First-principles data

a mean-field microkinetic model on optB88-vdW//rev-vdW-DF2 (worse than guessing on published processes) run on thermal-mode ALD Mo on Mo(110) (precursor: Mo(CO)6, co-reactant: N2H4), doses: 10 Pa for 2 s then 100 Pa for 10 s, with 5 s purges (remark: this model missed its lab check; the model has no sink for the precursor's carbon, so any that stays limits growth; saturation is unsure, as dense layers rebuild the surface; unlimited, CVD-like growth from an endless supply of gas, with solid C favoured; not yet steady) finished: net per-cycle Mo growth at 100 °C = 0.63 atoms/nm²